DFT results

crystal  space group  theory  remark  heat of formation [eV/atom]
YLuSc₂In₂O  Cmcm, no. 63  DFT (PBEsol)  doubtful: it relaxed to a cell whose proportions differ from the given one's by over 8%  -1.24